m-HfO2, complex formed by a copper interstitial and substitutional silicon on the hafnium site (Cu_i–Si_Hf), charge +2, spin 1/2, about C1 symmetry, nucleus: Hf with 7 O at 2.08 to 2.21 Å and 1 Cu at 2.74 Å, 2.74 Å from the atom with the most spin by PBEsol on HSE06 geometries => net spin on the atom (in its Voronoi cell) -0.004 electrons